K<sub>2</sub>TeSe<sub>4</sub> (space group #12) was studied in r²SCAN+rVV10, where its field gradient Vzz (K) equals -0.95 ×10²¹ V/m², its field gradient's asymmetry (K) equals 0.63, its quadrupole coupling size (K) equals 1.39 MHz, its highest NQR line (K) equals 0.741 MHz, its field gradient Vzz (Te) equals -104 ×10²¹ V/m² and its field gradient's asymmetry (Te) equals 0.04.

Within DFT (r2SCAN), NiPd4Ag2 (space group Cmmm) is found to have a reflectance (450 nm) of 61 %, a reflectance (550 nm) of 64 %, a reflectance (633 nm) of 66 % and a reflectance (650 nm) of 67 %.

Within DFT (r2SCAN), AcRhAsN (space group #129) is found to have a magnetic moment of 0.06 μB/atom.

C<sub>13</sub>H<sub>10</sub>BrClN<sub>2</sub>PdS (space group #2) was studied in r²SCAN+rVV10, where its nearest neighbours (H–C) equals 1.08 Å, its nearest neighbours (N–N) equals 1.28 Å, its nearest neighbours (N–C) equals 1.37 Å, its nearest neighbours (C–C) equals 1.38 Å, its nearest neighbours (C–Cl) equals 1.73 Å and its nearest neighbours (C–S) equals 1.78 Å.

Within r²SCAN+rVV10, RbSmHgTe<sub>3</sub> (space group #63) (remark: 4f levels left out) is found to have a computed band gap of 1.22 eV.

Within r²SCAN+rVV10, Ba<sub>3</sub>In<sub>2</sub>I<sub>8</sub> (space group #12) is found to have a mean Bader basin volume (Ba) of 29.6 Å³, a mean Bader basin volume (In) of 33.2 Å³ and a mean Bader basin volume (I) of 58.8 Å³.

TaMn<sub>4</sub>Zn (space group #216) was studied in DFT (r2SCAN), where its electrons per atom (filled shells, Ta 5d) equals 4.3, its band centre from the Fermi level (filled shells, Ta 5d) equals -2.34 eV, its electrons per atom (filled shells, Mn 3d) equals 5.9, its band centre from the Fermi level (filled shells, Mn 3d) equals -2.37 eV, its electrons per atom (filled shells, Zn 3d) equals 9.9 and its band centre from the Fermi level (filled shells, Zn 3d) equals -7.30 eV.

Within DFT (r2SCAN), Ba<sub>3</sub>Pd<sub>4</sub>Zn<sub>7</sub> (space group #12) is found to have an electrons per atom (filled shells, Ba 5p) of 6.0, a band centre from the Fermi level (filled shells, Ba 5p) of -14.03 eV, an electrons per atom (filled shells, Pd 4d) of 9.6, a band centre from the Fermi level (filled shells, Pd 4d) of -3.11 eV, an electrons per atom (filled shells, Zn 3d) of 10 and a band centre from the Fermi level (filled shells, Zn 3d) of -7.50 eV.

Within DFT (r2SCAN), LaIr<sub>4</sub>Zn<sub>8</sub> (space group #139) is found to have a volume of 15.8 Å³/atom.

Na<sub>3</sub>Rh<sub>2</sub>VSe<sub>6</sub> (space group #12) was studied in DFT (r2SCAN), where its site moments (V) equals 1.85 μB.

Tl<sub>2</sub>PbZrS<sub>4</sub> (space group #15) was studied in r²SCAN + spin-orbit coupling, where its valence spin splitting equals 0.00 meV, its valence spin splitting coefficient α equals 0.00 eV Å, its conduction spin splitting equals 0.00 meV and its conduction spin splitting coefficient α equals 0.00 eV Å.

Within r²SCAN+U, V<sub>3</sub>O<sub>4</sub>F<sub>2</sub> (space group #2) is found to have an elastic constant (C44) of 82.6 GPa, an elastic constant (C55) of 95.8 GPa, an elastic constant (C66) of 106 GPa, an elastic constant (C14) of 14.8 GPa, an elastic constant (C15) of -27.6 GPa and an elastic constant (C16) of 14.5 GPa.

Within r²SCAN+U, KSr2PuBr8 (space group P2/m) is found to have a nearest neighbours (Pu–Br) of 2.87 Å, a nearest neighbours (Sr–Br) of 3.00 Å and a nearest neighbours (K–Br) of 3.15 Å.

Cs3Pb2I3Br4 (space group Immm) was studied in r²SCAN+rVV10, where its electron density of states mass equals 0.84 m_e, its effective density of conduction states at 300 K equals 1.9e+19 per cm³, its distance to the next conduction band equals 0.07 eV, its hole mass equals 0.31 m_e, its hole density of states mass equals 0.67 m_e and its effective density of valence states at 300 K equals 1.4e+19 per cm³.

Within DFT (r2SCAN), LaFe2Al3 (space group Cmcm) is found to have a mean Bader charge (La) of 1.33 e, a mean Bader charge (Fe) of -1.49 e and a mean Bader charge (Al) of 0.55 e.

Within DFT (r2SCAN), MgPd<sub>3</sub>Ag<sub>2</sub> (space group #65) is found to have an electrons per atom (filled shells, Pd 4d) of 9.6, a band centre from the Fermi level (filled shells, Pd 4d) of -2.33 eV, an electrons per atom (filled shells, Ag 4d) of 9.8 and a band centre from the Fermi level (filled shells, Ag 4d) of -4.30 eV.